Computed values

FeCo5Pt6 in P4/mmm
functional: HSE06
remark: doubtful: the cell isn't fully relaxed
electronic density of states near the Fermi level (within about 0.4 eV): 0.292 states/eV per atom
electron spin polarization in an energy window around E_F: -36.08 %
largest on-site spin moment: 3.574 μB

TaGe2 in #153, cobalt on the germanium site, 1/18 substitution
functional: SOGGA
electronic density of states near the Fermi level (within about 0.4 eV): 0.405 states/eV per atom
electron spin polarization in an energy window around E_F: -16.25 %
net spin magnetisation per cell: 1.179 μB
largest on-site spin moment: 1.041 μB

Pd13B2 in #2, gallium on the boron site, 1/4 substitution
functional: HSE06
electronic density of states near the Fermi level (within about 0.4 eV): 0.609 states/eV per atom

Cu2Pd8Pt in #12
functional: r2SCAN
electronic density of states near the Fermi level (within about 0.4 eV): 1.311 states/eV per atom

V3P in #82
functional: HSE12s
electronic density of states near the Fermi level (within about 0.4 eV): 0.515 states/eV per atom

Ca2ScMoO6 in #12, tantalum on the molybdenum site, 1/4 substitution
functional: PBEsol
electronic density of states near the Fermi level (within about 0.4 eV): 0.302 states/eV per atom
electron spin polarization in an energy window around E_F: 49.00 %
net spin magnetisation per cell: 2.636 μB
largest on-site spin moment: 0.607 μB

D019 WCo3 in #194, gallium on the cobalt site, 8.33% Ga substitution
functional: PBEsol
remark: doubtful: the cells may be in different spin or electronic states, so their differences needn't come from the stated change
electronic density of states near the Fermi level (within about 0.4 eV): 0.859 states/eV per atom

1T-TiTe2 in P-3m1, Bi substituting for Te, 1 in 18
functional: BEEF-vdW
electronic density of states near the Fermi level (within about 0.4 eV): 0.561 states/eV per atom

NbRhSi in #62, cobalt on the rhodium site, 1/8 substitution
functional: PBEsol
electronic density of states near the Fermi level (within about 0.4 eV): 0.441 states/eV per atom

SrAg3Al2 in #191
functional: LDA
electronic density of states near the Fermi level (within about 0.4 eV): 0.473 states/eV per atom

Sc3HfSn2C2 in P3m1, neutral C vacancy (next to 3 Hf and 3 Sc), 32-atom cell
functional: optB88-vdW
electronic density of states near the Fermi level (within about 0.4 eV): 0.413 states/eV per atom

WAlO4 in #65, gold on the tungsten site, 1/4 substitution
functional: PBEsol
electronic density of states near the Fermi level (within about 0.4 eV): 0.241 states/eV per atom

ScPdAg in #63
functional: PBEsol
electronic density of states near the Fermi level (within about 0.4 eV): 0.466 states/eV per atom

Sr3Al11 in #71
functional: r2SCAN
electronic density of states near the Fermi level (within about 0.4 eV): 0.367 states/eV per atom

B13C2 in R-3m, O substituting for B (next to 5 B and 1 C), 1 in 52
functional: HSE12s
electronic density of states near the Fermi level (within about 0.4 eV): 0.119 states/eV per atom

YSc2Rh3 in #123, neutral scandium antisite on the yttrium site, 24 atoms/cell
functional: r2SCAN
electronic density of states near the Fermi level (within about 0.4 eV): 0.414 states/eV per atom

Zn2VFe3O8 in #166, nitrogen on the oxygen site (next to 3 Fe and 1 Zn), 1/16 substitution
functional: PBEsol
remark: doubtful
electronic density of states near the Fermi level (within about 0.4 eV): 0.519 states/eV per atom
electron spin polarization in an energy window around E_F: -49.37 %
net spin magnetisation per cell: 15.38 μB
largest on-site spin moment: 3.396 μB

2H-NbSe2, copper on the niobium site, 1/8 substitution
functional: GFN1-xTB (tight binding)
remark: doubtful: it relaxed to a cell whose proportions differ from the given one's by over 8%
electronic density of states near the Fermi level (within about 0.4 eV): 0.908 states/eV per atom

hexagonal FeGe in #191, rhodium on the germanium site (site 2 of 2), 1/18 substitution
functional: HSE06
electronic density of states near the Fermi level (within about 0.4 eV): 0.367 states/eV per atom
electron spin polarization in an energy window around E_F: -3.80 %
net spin magnetisation per cell: 43.86 μB
largest on-site spin moment: 2.715 μB

Ag2Cu in #156
functional: GAM
electronic density of states near the Fermi level (within about 0.4 eV): 0.268 states/eV per atom

fluorite-type PtAl2, chromium on the platinum site, 1/8 substitution
functional: SOGGA
electronic density of states near the Fermi level (within about 0.4 eV): 0.471 states/eV per atom
electron spin polarization in an energy window around E_F: -10.12 %
net spin magnetisation per cell: 3.232 μB
largest on-site spin moment: 2.911 μB

Mg3Pd12Ag in #123, neutral hydrogen interstitial, 32 atoms/cell
functional: HSE06
electronic density of states near the Fermi level (within about 0.4 eV): 0.617 states/eV per atom

TaNi3 in #194, molybdenum on the tantalum site, 1/6 substitution
functional: optB88-vdW
electronic density of states near the Fermi level (within about 0.4 eV): 0.609 states/eV per atom

TiNbMoCo in #216, copper on the cobalt site, 1/8 substitution
functional: r2SCAN
remark: doubtful
electronic density of states near the Fermi level (within about 0.4 eV): 0.567 states/eV per atom
electron spin polarization in an energy window around E_F: 17.69 %
net spin magnetisation per cell: 3.921 μB
largest on-site spin moment: 1.143 μB